Calculations on Ba3I2N4Sr in P1, triclinic with PET-OMat-S (machine-learned potential) yield a cell volume per atom of 27.1 A^3/atom. Calculations on InO in Immm, orthorhombic with DFT-PBEsol yield a cell volume per atom of 18.0 A^3/atom. With DFT-PBEsol, we obtain for CuF3 in P6322, hexagonal ((10-10) in-plane biaxial strain of -1%) a strain energy Es of 1.004 meV per atom and a mean in-plane normal stress in the tension-positive convention of -1.500 GPa. With PBEsol on HSE06 bands+SOC, we obtain for half-Heusler GeIrNb (uniaxial strain ε = -1.5% along [111]) a directionally averaged electron mobility at room temperature of 730.6 cm² V⁻¹ s⁻¹, an electron mobility μe in the loading direction at room temperature of 715.1 cm² V⁻¹ s⁻¹, a mean electron mobility transverse to the applied stress at room temperature of 738.3 cm² V⁻¹ s⁻¹, a direction-averaged hole drift mobility at room temperature of 131.8 cm² V⁻¹ s⁻¹, a hole mobility parallel to the applied stress at room temperature of 129.6 cm² V⁻¹ s⁻¹ and an average hole mobility perpendicular to the stress at room temperature of 132.9 cm² V⁻¹ s⁻¹. With DFT-r2SCAN, we obtain for LaS2 in C2/m, monoclinic a theoretical E_gap of 2.15 eV. With DD-RSH-CAM, we obtain for Ba4C2CuNaO10 in I-42m, tetragonal (at 12 GPa) a theoretical min. direct gap of 5.993 eV. Calculations on D019 Co3W (uniaxial strain ε = -3% along [0001]) with DFT (LDA) yield a theoretical E_gap of 0.00 eV. Calculations on Al2CuNi2 in P3m1, trigonal with DFT-HSE06 yield a theoretical E_gap of 0.00 eV. Calculations on HfZr4Se10 in P-3m1 (+3% uniaxial strain along [11-20]) with r²SCAN+rVV10 yield a cell volume per atom of 26.0 A^3/atom. Calculations on PtFe2Ni in R-3m with MACE-MPA-0 (machine-learned potential) yield a B0 of 192 GPa. With PET-MAD-S 1.6 (machine-learned potential), we obtain for HfIr in P4/mmm (remark: without LO-TO splitting) a highest Γ-point phonon frequency of 137 cm⁻¹. Experiment gives unstrained SeSn (Pnma) a band gap of 0.9 eV (approximate). With optPBE-vdW, we obtain for rock-salt SeSn in Fm-3m, cubic (uniaxial strain ε = -1.5% along [111]) a theoretical E_gap of 0.00 eV. With DFT-r2SCAN, we obtain for KLaRbSbSe4 in P2/m, monoclinic (remark: without LO-TO splitting) a highest Γ-point phonon frequency of 176 cm⁻¹. Calculations on SrCu3O4 in Cmmm (-1.5% uniaxial strain along [010]) with PBEsol+SOC yield an average DOS within approximately ±0.2 eV of the Fermi level of 0.328 states/eV per atom, a highest spin magnetic moment among all atomic sites of 0.182 μB and a largest magnitude of the atomic orbital moment μL of 0.009 μB. Calculations on Pd2Au2Al in I4/mmm with DFT-HSE06 yield an average DOS within approximately ±0.2 eV of the Fermi level of 0.235 states/eV per atom. With HISS, we obtain for paramontroseite O2V in Pnma, orthorhombic ((001) in-plane biaxial strain of -2%) a highest spin magnetic moment among all atomic sites of 0.865 μB, a strain energy Es of 7.924 meV per atom and a mean in-plane normal stress in the tension-positive convention of -5.646 GPa.